orthorhombic Cd₂BeO₃ (Imm2), on the lattice of BeMg2O3 | mBEEF | calculated minimum direct band gap: 1.378 eV